First-principles data

The (100) surface of LaPt2B2C [I4/mmm] (7.7 Å film) was studied in r²SCAN, where its ⟨d_NN⟩ equals 1.921 Å, its vertical distance between the film's topmost and bottommost nuclei equals 6.013 Å and its smallest interatomic separation equals 1.472 Å.
A neutral Te vacancy in Y8CTe3S3 [R-3m] (30-atom cell) was studied in HSE, where its density of states within about 0.4 eV of the Fermi energy equals 0.399 states/eV per atom.
Tl2PdBr5Cl [#107] was studied in GGA-PBEsol (remark: doubtful: the gap is so narrow that the bands may be inverted), where its average electron effective mass equals 0.33 m_e.
The (11-20) surface of AuCr4GeC2 [#187] (d_slab = 5.8 Å) was studied in GGA-PBEsol, where its magnetization M equals 0.55 μB/atom.
Within HISS, the (101) surface of Fe8Si [#139] (d_slab = 6.2 Å) (remark: doubtful: it includes the strain energy of another functional's geometry) is found to have a specific surface energy of 0.36 J/m2.
Within vdW-DF-cx, neutral antisite S on the Se sublattice (site 1 of 3) in W3TaS5Se3 [#8] (24-atom simulation cell, with respect to the elemental phases) (remark: doubtful: it includes the strain energy of another functional's geometry) is found to have a defect formation energy of -0.84 eV.
The (100) surface of BaH2TeO2F4 [Pmn21] (12.3 Å film) was studied in r²SCAN+D3(BJ)-ATM, where its electron affinity (EA) equals 1.82 eV.
Sb6SeTe8 [#12] was studied in r²SCAN+rVV10 (remark: doubtful: the gap is so narrow that the bands may be inverted), where its average electron effective mass equals 0.10 m_e.